formula	symmetry	case	functional	result
NiAs$_2$O$_6$	P$\bar{3}$1m, #162	-	PBE	ΔE$_f$ -1.06 eV atom⁻¹
Hf2ZrO6	P-3m1	on the lattice of Hf2TiO6	r2SCAN	hole eff. mass (directional harmonic avg.) 0.700 m_0
cadmoselite (CdSe)	-	uniaxial strain ∥ [11$\bar{2}$0]: +1.5%	MACE-MPA-0+D3(BJ) (machine-learned potential)	strain energy 0.635 meV per atom; uniaxial tensile stress (negative in compression) 0.465 GPa
TaNb$_2$CN$_2$	C2, #5	-	PET-MAD-S 1.6 (machine-learned potential)	frequency of the lowest Γ-point optical mode (negative values denote imaginary frequencies) 215.9 1/cm